How well do first-principles methods describe BaMo3Se3 (P63/m)?

Lattice constant c. Calculations give 4.498 Å with r2SCAN. Experiment gives 4.31 Å.

Lattice constant a. Calculations give 9.035 Å with r2SCAN. Measurements give 9.07 Å.